When tetragonal NaAg2Cl3 (100) (space group I4/mmm, tetragonal) (film 3.9 angstroms in thickness) is calculated with DFT-PBEsol, the conduction band minimum below the vacuum level is 3.6 eV.
When monoclinic AgNiO2 (001) (space group C2/c, monoclinic) (film 5.0 angstroms in thickness) is calculated with DFT-HSE06, the conduction band minimum below the vacuum level is 4.9 eV.
When orthorhombic CaRhBi (100) (space group Pnma, orthorhombic) (film 3.6 angstroms in thickness) is calculated with r2SCAN+SOC, the conduction band minimum below the vacuum level is 3.3 eV.
We ran r2SCAN+D3(BJ)-ATM on orthorhombic SrMg2O3 (100) (space group Immm, orthorhombic) (film 8.3 angstroms in thickness) and found that its conduction band minimum below the vacuum level is 1.9 eV.
When the (10-11) surface of SrMg2H6 (space group P-31m) (10.0 Å film) is calculated with TASK, the conduction band minimum below the vacuum level is 0.6 eV.
We ran DFT-HSE06 on the (11-20) surface of Ca2AgAuAs2 (space group P-6m2) (4.4 Å film) and found that its conduction band minimum below the vacuum level is 3.2 eV.
When tetragonal Fe2HfF8 (110) (space group I-42m, tetragonal) (film 7.0 angstroms in thickness) is calculated with PBEsol+U, the conduction band minimum below the vacuum level is 3.9 eV.
When the (100) surface of BaCoTe2O8 (space group C2/m) (8.5 Å film) is calculated with r2SCAN+rVV10, the conduction band minimum below the vacuum level is 5.0 eV.
When monoclinic ordered In0.25Al0.75As0.25Sb0.75 (010) (space group Cm, monoclinic) (film 8.7 angstroms in thickness) is calculated with DFT-r2SCAN, the conduction band minimum below the vacuum level is 4.0 eV.
We ran DFT-r2SCAN on the (10-10) surface of Cs3ClBr2 (space group P-3m1) (8.7 Å film) and found that its conduction band minimum below the vacuum level is 1.3 eV.
When cubic BaF2 (110) (film 8.7 angstroms in thickness) is calculated with DFT-r2SCAN, the conduction band minimum below the vacuum level is 0.4 eV.
When hexagonal SrCuBi (11-20) (space group P6_3/mmc, hexagonal) (film 6.9 angstroms in thickness) is calculated with HSE12, the conduction band minimum below the vacuum level is 3.4 eV.
We ran DFT-r2SCAN on trigonal ordered Mg0.5Hg0.25Zn0.25Te (11-20) (space group P3m1, trigonal) (film 11.2 angstroms in thickness) and found that its conduction band minimum below the vacuum level is 3.8 eV.
We ran SCAN+rVV10 on orthorhombic Mg2HgS3 (010) (space group Fdd2, orthorhombic) (film 12.1 angstroms in thickness) and found that its conduction band minimum below the vacuum level is 4.1 eV.
We ran HISS on a sheet of In4Ga2Te3Se3 (space group Cm) (2 layers) (remark: doubtful) and found that its conduction band minimum below the vacuum level is 3.9 eV.
Experiment gives ZrO2 (phase not stated) an electron affinity of 2.5 eV. When the (110) face of baddeleyite (ZrO2) (film 7.3 angstroms in thickness) is calculated with r2SCAN+D3(BJ)-ATM, the conduction band minimum below the vacuum level is 2.0 eV.
We ran HISS on trigonal PdTl2F6 (10-10) (space group P-3m1, trigonal) (film 10.2 angstroms in thickness) and found that its conduction band minimum below the vacuum level is 4.2 eV.
When tetragonal In2AlAs2Sb (100) (space group I-4m2, tetragonal) (film 4.3 angstroms in thickness) is calculated with r2SCAN+SOC, the conduction band minimum below the vacuum level is 3.6 eV.
We ran PBEsol+D3 on rhombohedral ordered Mg0.2Cd0.8Te (11-20) (space group R3m, rhombohedral) (film 4.6 angstroms in thickness) and found that its conduction band minimum below the vacuum level is 3.1 eV.
When rhombohedral SrNiF6 (11-20) (space group R-3m, rhombohedral) (film 3.6 angstroms in thickness) is calculated with DFT-r2SCAN, the conduction band minimum below the vacuum level is 6.9 eV.
We ran HSE06+D3 on a sheet of tetragonal Sr2ZnO2I2 (space group I4/mmm, tetragonal) (2-layer stack) and found that its conduction band minimum below the vacuum level is 3.1 eV.
When tetragonal Li2EuGeS4 (100) (space group I-42m, tetragonal) (film 9.7 angstroms in thickness) is calculated with DFT-HSE06, the conduction band minimum below the vacuum level is 4.0 eV.
We ran sX-LDA on monoclinic Rb2Te5 (110) (space group C2/m, monoclinic) (film 13.5 angstroms in thickness) and found that its conduction band minimum below the vacuum level is 2.9 eV.
When orthorhombic B2NP (100) (space group Pmn2_1, orthorhombic) (film 10.0 angstroms in thickness) is calculated with DFT-PBEsol, the conduction band minimum below the vacuum level is 4.2 eV.